At the DFT (r2SCAN) level, an In atom (neighbours O at 2.13, 2.18, 2.18, 2.23, 2.25 and 2.31 Å; nearest metal Zn at 3.17 Å; 3.55 Å from the defect) at interstitial H (charge 0; as H on metal; nearest metals Zn at 1.8 Å, In at 2.4 Å, Zn at 2.6 Å, In at 2.7 Å and Zn at 2.8 Å) in underdense amorphous InGaZnO₄ of density 5.24 g/cm³ (remark: a learned potential made the glass; the structure isn't a minimum in HSE06; this form is never the stable one in HSE06) shows a spin-up minus spin-down s-electron count in the atomic PAW sphere of -0.001 electrons, a p component of the local spin magnetization in the PAW sphere of -0.001 electrons and a d component of the site-projected spin magnetisation (PAW sphere) of 0.000 electrons.